{"compound": "reaction Mo(cyclo[C(CH2CH2)CHCHCHCH])(EtCp)* → Mo(EtCp)* + cyclo[C(CH2CH2)CHCHCHCH]* on Mo(110)", "method": "harmonic transition-state theory on r2SCAN+rVV10//rev-vdW-DF2", "remark": "the same calculation in rev-vdW-DF2 missed its lab check on barriers", "log10 of the forward rate coefficient in s⁻¹ at 200 °C": 4.8, "log10 of the forward rate coefficient in s⁻¹ at 300 °C": 6.4, "log10 of the forward rate coefficient in s⁻¹ at 400 °C": 7.5, "log10(k_rev/s⁻¹) at 300 °C, per site at unit coverages": 5.5}
{"compound": "reaction Ru(EtCp)(dmpd)* → Ru(EtCp)* + dmpd* on Ru(0001) precovered with 7.5 O per nm²", "system": "1.59 nm² cell, dmpd: 2,4-dimethylpentadienyl", "method": "harmonic transition-state theory on r2SCAN+rVV10//rev-vdW-DF2", "remark": "the same calculation in rev-vdW-DF2 missed its lab check on clean surfaces' barriers; the path may rise further; only an estimate, as no saddle converged; may be too fast, as any rise to the separated fragments isn't counted", "log10 of the forward rate coefficient in s⁻¹ at 200 °C": -11.0, "log10 of the forward rate coefficient in s⁻¹ at 300 °C": -6.6, "log10 of the forward rate coefficient in s⁻¹ at 400 °C": -3.4, "log10(reaction probability per collision from the gas) at 300 °C, site blocking by the layer ignored": -9.7}
{"compound": "*SiH2OC(CF3)(CHC(CF3)(O)) dissociation to *hfac + *SiH2 on Ir(211)", "system": "hfac: hexafluoroacetylacetonate", "method": "harmonic transition-state theory on RPBE//rev-vdW-DF2", "remark": "a pose with a barely broken bond is lower", "log10 of the forward rate coefficient in s⁻¹ at 200 °C": 2.3, "log10 of the forward rate coefficient in s⁻¹ at 300 °C": 4.2, "log10 of the forward rate coefficient in s⁻¹ at 400 °C": 5.6}
{"compound": "the reaction Co(CH3CH(CH3)NCHCHNC(CH3)CH3)* → Co* + CH3CH(CH3)NCHCHNC(CH3)CH3* on Al/Co-terminated CoAl(110)", "method": "harmonic transition-state theory on r2SCAN+rVV10//rev-vdW-DF2", "remark": "the same calculation in rev-vdW-DF2 missed its lab check on barriers; the energy of spin polarization is rev-vdW-DF2's; the saddle has no imaginary mode on a rigid slab; the program warned about an electronic state; may be too high, as its change with spin is borrowed; the slab's lower magnetic state isn't used", "log10 of the forward rate coefficient in s⁻¹ at 200 °C": -0.5, "log10 of the forward rate coefficient in s⁻¹ at 300 °C": 1.8, "log10 of the forward rate coefficient in s⁻¹ at 400 °C": 3.4}
{"compound": "loss of one O atom from adsorbed OBO to the Rh(111) surface, leaving BO* and O*", "method": "harmonic transition-state theory on RPBE//rev-vdW-DF2", "log10 of the forward rate coefficient in s⁻¹ at 200 °C": -3.0, "log10 of the forward rate coefficient in s⁻¹ at 300 °C": -0.3, "log10 of the forward rate coefficient in s⁻¹ at 400 °C": 1.6, "log10(k_rev/s⁻¹) at 300 °C, per site at unit coverages": 3.3}
{"compound": "reaction Sc(CH3C(O)CHC(CH2)O)(acac)2* → Sc(acac)2* + CH3C(O)CHC(CH2)O* on Al/Sc-terminated Al3Sc(111)", "system": "acac: acetylacetonate", "method": "harmonic transition-state theory on rev-vdW-DF2", "remark": "this method missed its lab check on barriers", "log10 of the forward rate coefficient in s⁻¹ at 200 °C": 6.6, "log10 of the forward rate coefficient in s⁻¹ at 300 °C": 8.1, "log10 of the forward rate coefficient in s⁻¹ at 400 °C": 9.2, "log10(k_rev/s⁻¹) at 300 °C, per site at unit coverages": 8.6}
{"compound": "dissociation of adsorbed cyclo[CH(SiCl)CHCHCHCH] into adsorbed Cp and adsorbed SiCl on Si-terminated C54-TiSi2(111)", "method": "harmonic transition-state theory on RPBE//rev-vdW-DF2", "log10 of the forward rate coefficient in s⁻¹ at 200 °C": 5.6, "log10 of the forward rate coefficient in s⁻¹ at 300 °C": 6.9, "log10 of the forward rate coefficient in s⁻¹ at 400 °C": 7.7}
{"compound": "the reaction CH3CH2CH2CH2* → CH3CH2CH2CH* + H* on Si-terminated tetragonal WSi2(112)", "method": "harmonic transition-state theory on r2SCAN+rVV10//rev-vdW-DF2", "remark": "the same calculation in rev-vdW-DF2 missed its lab check on barriers; the barrier may be too low, as DFT didn't follow the whole path", "log10 of the forward rate coefficient in s⁻¹ at 200 °C": -2.3, "log10 of the forward rate coefficient in s⁻¹ at 300 °C": 0.4, "log10 of the forward rate coefficient in s⁻¹ at 400 °C": 2.3, "log10(k_rev/s⁻¹) at 300 °C, per site at unit coverages": 2.9}
{"compound": "reaction AlH(Cp)* → AlH* + (Cp)* on Al-terminated Al3Ti(110)", "method": "harmonic transition-state theory on optB88-vdW//rev-vdW-DF2", "remark": "the same calculation in rev-vdW-DF2 missed its lab check on barriers; the saddle has no imaginary mode on a rigid slab", "log10 of the forward rate coefficient in s⁻¹ at 200 °C": 6.5, "log10 of the forward rate coefficient in s⁻¹ at 300 °C": 7.7, "log10 of the forward rate coefficient in s⁻¹ at 400 °C": 8.5, "log10(k_rev/s⁻¹) at 300 °C, per site at unit coverages": 10.0}
{"compound": "Al(N(CH3)2)(C2H5)(ad) → Al(C2H5)(ad) + N(CH3)2(ad) on γ-TiAl(110) (Al termination)", "method": "harmonic transition-state theory on RPBE//rev-vdW-DF2", "log10 of the forward rate coefficient in s⁻¹ at 200 °C": 7.1, "log10 of the forward rate coefficient in s⁻¹ at 300 °C": 8.2, "log10 of the forward rate coefficient in s⁻¹ at 400 °C": 9.0, "log10(k_rev/s⁻¹) at 300 °C, per site at unit coverages": 8.9}
{"compound": "PF3(ads) → PF2(ads) + F(ads) on Si-terminated RhSi(011) (MnP type, axes b < a < c)", "method": "harmonic transition-state theory on optB88-vdW//rev-vdW-DF2", "remark": "the same calculation in rev-vdW-DF2 missed its lab check on barriers", "log10 of the forward rate coefficient in s⁻¹ at 200 °C": 7.3, "log10 of the forward rate coefficient in s⁻¹ at 300 °C": 8.1, "log10 of the forward rate coefficient in s⁻¹ at 400 °C": 8.8, "log10(k_rev/s⁻¹) at 300 °C, per site at unit coverages": 0.4, "log10 of the reaction probability per incident gas molecule at 300 °C": 0.0}
{"compound": "reaction MoCl5* + H* → MoCl4* + HCl* on Si-terminated tetragonal MoSi2(112) precovered with 7.3 H per nm²", "system": "surface cell area 1.24 nm²", "method": "harmonic transition-state theory on optB88-vdW//rev-vdW-DF2", "remark": "the same calculation in rev-vdW-DF2 missed its lab check on clean surfaces' barriers; the layer rearranges into a higher form than its reference, and a lower one may exist; it may split as it lands; the surface itself rearranges; the barrier may be too low, as DFT didn't follow the whole path; DFT didn't follow the whole path; may be too fast, as any rise to the separated fragments isn't counted", "log10 of the forward rate constant in site⁻¹ s⁻¹ at 200 °C and unit coverages": -7.3, "log10 of the forward rate constant in site⁻¹ s⁻¹ at 300 °C and unit coverages": -3.7, "log10 of the forward rate constant in site⁻¹ s⁻¹ at 400 °C and unit coverages": -1.2}